DFT results

Formula & Symmetry & Method & Remark & Energy of formation [eV/atom] \\
\hline
BaNiPb$_{3}$ & I4mm, No. 107 & vdW-DF-C09 & - & -0.30 \\
C12H8AgN5Te3 & C2 & rMS-RPBEl & doubtful: it includes the strain energy of another functional's geometry & 0.19 \\
Mg$_{3}$GaSn$_{4}$ & Pmmm, No. 47 & SevenNet-l3i5 (machine-learned potential) & - & -0.07 \\
Ni$_{2}$CoIn$_{2}$ & P3m1, No. 156 & PET-OMat-S (machine-learned potential) & - & 0.09 \\